DFT results

1. CHNH adsorbed on Si-terminated tetragonal WSi2(112): rev-vdW-DF2 minimum adsorbate–surface C–W distance 2.16 Å, minimum adsorbate–surface C–Si distance 2.36 Å, minimum adsorbate–surface N–Si distance 1.79 Å, d(C–H) in the adsorbate 1.11 Å, d(C–N) in the adsorbate 1.34 Å, d(N–H) in the adsorbate 1.02 Å
2. solid Mo(C4H6)3 (C4H6 has SMILES C=CC=C), molecular crystal, space group P63/m, 2 formula units per primitive cell, an ordered model of a disordered crystal: r²SCAN-D4//rev-vdW-DF2 (remark: the same calculation in rev-vdW-DF2 missed its lab check on differences between like compounds; melting and decomposition are ignored; this method overstates metal-organics' vapor pressures, on average over tenfold) log10(p_vap/Pa) at 25 °C 0.2, log10(p_vap/Pa) at 75 °C 2.2, log10(p_vap/Pa) at 125 °C 3.7, log10(p_vap/Pa) at 175 °C 4.9, sublimation temperature at 1 Torr vapor pressure 345 K
3. gaseous PtHMe2, name: hydridodimethylplatinum: ωB97M-V//ωB97X-D3(BJ) (remark: not checked against measurements) adiabatic EA 2.07 eV
4. aqueous-phase oxidation of the silicon–germanium bond in Si(GeH3)(OH)2-GeH3 (a model cluster for SiGe) using H2O2 as the oxidant along with HF, 3 further explicit waters, etchant at 1 mol/L, its parts already together, multistep oxidation: r²SCAN-D4/SMD//B3LYP-D4 (remark: this method missed its lab check) G(reactant complex) − G(separated reactants) at 25 °C 5.4 kJ/mol, free energy of TS1 with respect to the isolated reactants at 25 °C (Si–O formation with 3 H transfers) 68.0 kJ/mol, ΔG(INT) vs. separated reactants (adduct, 25 °C) 47.5 kJ/mol, TS2 free energy at 25 °C referenced to infinitely separated reactants (Ge-O bond making, Si-Ge and O-O bond breaking, H transfer) 44.5 kJ/mol, G_rel of the product complex (25 °C, reference: infinitely separated reactants) -460.1 kJ/mol